Calculated properties

When the Pt_Si defect in 3C-CSi (spin magnetic moments of 1 and 2 μB in charge states +1 and 0, respectively) is calculated with DD-r2SCAN (remark: the spin is unsure), the (+/0) thermodynamic transition level above the valence band edge is 1.33 eV and the (+/0) thermodynamic transition level below the conduction band edge is 1.27 eV.